First-principles data

* Li₄GeS₂O₂ (No. 63): DFT-LDA formation energy -1.59 eV/atom
* CuAl (No. 166): DFT-LDA formation energy -0.14 eV/atom; vs experiment: CuAl (C2/m): formation enthalpy = -9.8 kcal/mol (298 K)
* ordered CsIn₀.₅Al₀.₅Br₀.₅Cl₂.₅ (No. 107): GGA-PBE formation energy -1.60 eV/atom
* Si5C3Ge2 (I-4m2): r²SCAN+rVV10 (remark: doubtful: it includes the strain energy of another functional's geometry) formation energy 0.21 eV/atom
* TiMoC (P3m1): DFT-LDA (remark: doubtful: it includes the strain energy of another functional's geometry) formation energy -0.49 eV/atom
* orthorhombic germanium selenide, sheet, layer number N = 1: PET-MAD-S 1.6 (machine-learned potential) (remark: doubtful: it includes the strain energy of another functional's geometry) formation energy -0.12 eV/atom
* Hg3Se2Te (Imm2): SevenNet-l3i5 (machine-learned potential) formation energy -0.19 eV/atom
* ordered W₁.₅Mo₁.₅BP (No. 38): DFT-LDA (remark: doubtful: it includes the strain energy of another functional's geometry) formation energy -0.30 eV/atom